First-principles data

Task: estimate the HSE06 result for a (010)-oriented orthorhombic Cu2GeS2Se surface (Imm2) (16.8 Å slab).
Answer: ionization potential 5.21 eV